First-principles data

Within DFT-PBEsol, a neutral germanium vacancy (VGe) (site 2 of 4) in monoclinic Ge2Si [C2, #5] (24-atom supercell, Si-rich conditions) is found to have a formation enthalpy of 2.36 eV.
Within MACE-MPA-0 (machine-learned potential), a neutral copper vacancy (VCu) in tetragonal Al2Cu4TiSc [P4/mmm, #123] (relative to the pure elements, supercell of 32 atoms) is found to have a formation enthalpy of 0.91 eV.
Within hybrid DFT (HSE06), orthorhombic ordered In0.75Al0.25As [Fmm2, #42] is found to have a cell parameter a of 8.482 Å, a cell parameter along the b axis of 8.486 Å, a c-axis length of 11.97 Å, a theoretical density of 5.173 g/cm^3, a ⟨dNN⟩ of 2.535 Å and an avg. distance from In to its 4 NNs of 2.639 Å.
A neutral aluminum vacancy (VAl) (site 3 of 3) in tetragonal Al5Ni4Nb [P4/mmm, #123] (relative to the pure elements, supercell of 40 atoms) was studied in DFT (r2SCAN), where its formation enthalpy equals 2.85 eV.
Within DFT (r2SCAN), a (010)-oriented monoclinic La4N2O3 surface [C2/m, #12] (7.3 Å thick layer) is found to have an electron affinity χ of 1.35 eV.
Within hybrid DFT (HSE06), a (010)-oriented orthorhombic Ga2Ir3La3 surface [Cmcm, #63] (11.8 Å thick layer) is found to have a workfunction of 2.91 eV.
Within PET-MAD-S 1.6 (machine-learned potential), a neutral Ca vacancy (4-fold site) in Ca3TaN3 [Cmcm] (28-atom cell, from the pure elements) is found to have a formation enthalpy of 3.70 eV.
monoclinic AlNi4Zr2Sb [C2/m, #12] was studied in hybrid DFT (HSE06), where its calculated band gap equals 0.00 eV.
Within DFT (LDA), Ba substituting for Sr in Sr2NiZn2P3 [P63/mmc] (1 in 12) (remark: doubtful) is found to have a net spin magnetisation per cell of 0.005 Bohr magnetons.
Within MVS, the (101) surface of SrRhGa [P4/nmm] (7.5 Å film) is found to have a workfunction of 3.59 eV.
Within DFT (r2SCAN), monoclinic Zr2HfMg3N6 [C2/m, #12] is found to have an avg. distance from Hf to its 6 NNs of 2.199 Å and an avg. distance from Zr to its 6 NNs of 2.220 Å.
Within DFT (r2SCAN), an iridium atom occupying a copper lattice site (IrCu) in cubic CuNiMg2 [Fm-3m, #225] (1 in every 8 substituted) is found to have a cell parameter a of 6.126 Å, an average of the 8 shortest interatomic distances from the doping site of 2.645 Å and a relative variation of the volume per atom of -0.133 %.
Neutral hydrogen in an interstitial position (H_i) in rhombohedral InYSe2 [R-3m, #166] (relative to the pure elements, supercell of 28 atoms) was studied in SevenNet-0 (machine-learned potential), where its formation enthalpy equals 0.47 eV.
a (100)-oriented tetragonal Ga3PtBa surface [I4mm, #107] (8.9 Å thick layer) was studied in r2SCAN+D3(BJ)+SOC, where its workfunction equals 3.52 eV.
Within HSE12s, tetragonal Ta2Se [P4/nmm, #129] is found to have a near-Fermi-level density of states (DOS, window half-width ≈ 0.4 eV) of 0.514 states/eV per atom.
Within rev-vdW-DF2, the (001) surface of LiO2 [Pa-3] (7.2 Å film) is found to have a calculated band gap of 0.00 eV.
A bromine atom occupying a selenium lattice site (BrSe) in tetragonal HfGeSe [P4/nmm, #129] (1 in every 16 substituted) was studied in DFT (LDA), where its calculated HOMO-LUMO energy gap ΔEHL equals 0.000 eV.
Within HSE12s, monoclinic PtGe2 [P21/c, #14] is found to have a calculated band gap of 0.00 eV. Measurements on PtGe2 (Pnnm) find a band gap of 0 eV (metallic, no gap).
Within DFT-PBEsol, monoclinic In2SrI4 [C2/m, #12] is found to have a formation energy of -1.12 eV per atom.
orthorhombic B5P2AsSb2 [Imm2, #44] was studied in HISS, where its calculated band gap equals 1.44 eV.
An iridium atom occupying a rhodium lattice site (IrRh) in hexagonal In3Rh2Hf3 [P-62m, #189] (1 in every 6 substituted) was studied in AM05 (remark: doubtful: it includes the strain energy of another functional's geometry), where its substitutional energy equals -0.16 eV.
A neutral boron vacancy (VB) in rhombohedral PbBa2B6O12 [R-3, #148] (relative to the pure elements, supercell of 42 atoms) was studied in DFT (r2SCAN), where its formation enthalpy equals 9.07 eV.
Within r2SCAN+D3(BJ), orthorhombic BiCa2SbSe4F2 [Imma, #74] is found to have a formation energy of -1.90 eV per atom.
tetragonal AgPtRh [P4/nmm, #129] was studied in DFT (r2SCAN), where its formation energy equals -0.02 eV per atom.